Compound  Symmetry  Case  Theory  Remark  Surface formation energy [J/m²]
Rh3Pt7  C2/m  (100) surface, 13.7 Å film  r2SCAN  -  2.3
Hf2PdSi2  Immm, #71  (100) surface, film 3.8 angstroms in thickness  HSE06  doubtful: it includes the strain energy of another functional's geometry  2.2
ScZr2In3  Cmmm, #65  (100) surface, film 6.6 angstroms in thickness  r2SCAN  -  1.3
K3VO4  I-42m, #121  (100) surface, film 11.1 angstroms in thickness  PBEsol  -  0.3
Cu2GeSSe2  Cmc21, #36  (100) surface, film 11.5 angstroms in thickness  vdW-DF2  doubtful: it includes the strain energy of another functional's geometry  0.2
LaPdGe2Si  I4mm, #107  (100) surface, film 8.9 angstroms in thickness  PET-OMAD-S (machine-learned potential)  -  0.8
Al8Si  I4/mmm, #139  (101) surface, film 14.4 angstroms in thickness  HSE06  doubtful: it includes the strain energy of another functional's geometry  1.0
Pd8Au2Te  C2/m  (100) surface, 20.6 Å film  PBEsol  -  1.8
TiTcCoSn  F-43m, #216  (110) surface, film 6.5 angstroms in thickness  MACE-MPA-0 (machine-learned potential)  -  1.8
Au3In4Sn2  I-4m2  (100) surface, 7.0 Å film  PET-OMat-S (machine-learned potential)  doubtful: the cell's symmetry or starting geometry may have kept it from a lower structure  0.4
ZrTiN  C2/m  (001) surface, 14.8 Å film  vdW-DF-C09  doubtful: it includes the strain energy of another functional's geometry  2.2
beta′-AgCd  -  (110) surface, film 7.0 angstroms in thickness  PET-MAD-S 1.6 (machine-learned potential)  -  0.8